Calculated properties

Crystal; Case; Theory; Remark; Energy change of the surface reaction, each species adsorbed on its own [eV]
the reaction SiH3Cl* → SiH2Cl* + H* on Si-terminated TaSi2(10-12) precovered with 6.5 I per nm²; 1.53 nm² cell; r2SCAN+rVV10//rev-vdW-DF2; "not checked against measurements; the surface itself rearranges; an adsorbed state may be short-lived; the search may have missed a lower arrangement of the layer"; 1.00